Simulation summary

DFT-r2SCAN run on TaVGe [P-62m] finished: net magnetization = 0.43 μB per atom
DFT-r2SCAN run on Ru2AlGe [Pmma, No. 51] finished: Ru 4d electron count per atom (filled states) = 7.6, occupied Ru 4d band centre relative to E_F = -2.34 eV, Al 3p electron count per atom (filled states) = 2.0, occupied Al 3p band centre relative to E_F = -3.99 eV, Ge 4s electron count per atom (filled states) = 1.2, occupied Ge 4s band centre relative to E_F = -9.85 eV
DFT-r2SCAN run on Sc4RhAgGa2 [R-3m] finished: wavelength of the dip in reflectivity = 460 nm, reflectance at the dip = 38 %
DFT-r2SCAN run on YCuGa2 [Cmcm, No. 63] finished: electronic DOS at the Fermi energy = 0.43 per eV per atom
r2SCAN+rVV10 run on SrSmInBr6 [P-31c, No. 163] (remark: 4f levels left out) finished: convex hull distance ΔE_hull = 64 meV atom⁻¹, density ρ = 4.10 g/cc
DFT-r2SCAN run on K3GdNb2O8 [P-3m1, No. 164] finished: average Bader charge of K = 0.86 e, average Bader charge of Gd = 2.21 e, average Bader charge of Nb = 2.66 e, average Bader charge of O = -1.26 e
DFT-r2SCAN run on TbAsS [Pnma] finished: shear elastic modulus = 61.1 GPa, Young's modulus E = 149 GPa, lateral contraction ratio ν = 0.22, density ρ = 7.03 g/cc, bulk modulus = 89.6 GPa, universal anisotropic index = 0.44
DFT-r2SCAN run on Sc5Ru4Pd [P4/mmm, No. 123] finished: bulk elastic modulus = 144 GPa
r2SCAN+rVV10 run on BaSn2Bi [Cmcm, No. 63] finished: worst-axis ρ_0λ = 32.6 ×10⁻¹⁶ Ω m²
DFT-r2SCAN run on RhPt6Au [C2/m, No. 12] finished: N_4d(E_F) of Rh in states/(eV·Rh atom) = 1.44, N_5d(E_F) of Pt in states/(eV·Pt atom) = 1.17, N_5d(E_F) of Au in states/(eV·Au atom) = 0.31
DFT-r2SCAN run on ErPdAs [Pnma, No. 62] finished: EFG tensor eigenvalue V_zz for As = 11.4 ×10²¹ V/m², asymmetry parameter of the electric field gradient at As = 0.29, magnitude of the As quadrupole coupling constant = 85.5 MHz, highest NQR transition frequency for As = 43.4 MHz
DFT-r2SCAN run on Ta2Fe3Ge [P63/mmc, No. 194] finished: CIE L* = 78, CIELAB a* (+ red, − green) = 0.00, CIELAB b* (+ yellow, − blue) = 0.00, C* value in CIELAB color space = 0.00
r2SCAN+rVV10 run on CsBiCuBr5 [C2/c, No. 15] finished: average Bader charge of Cs = 0.85 e, average Bader charge of Bi = 1.48 e, average Bader charge of Cu = 0.58 e, average Bader charge of Br = -0.58 e
DFT-r2SCAN run on Cu8Zn2Si [C2/m, No. 12] finished: d_NN(Cu–Si) = 2.47 angstrom, d_NN(Cu–Zn) = 2.50 angstrom, nearest-neighbour Cu–Cu distance = 2.51 angstrom
DFT-r2SCAN run on CaYPtSi3 [Imm2, No. 44] finished: average volume per atom = 19.7 Å^3/atom
r2SCAN+U shifted to the HSE06 gap run on V(SeO3)2 [P21/c, No. 14] finished: refractive index at 589 nm nearly normal to the ab plane = 2.01, refractive index for 589 nm light polarised parallel to the b-axis = 2.03, index of refraction at 10° to the a-axis for a wavelength of 589 nm = 2.19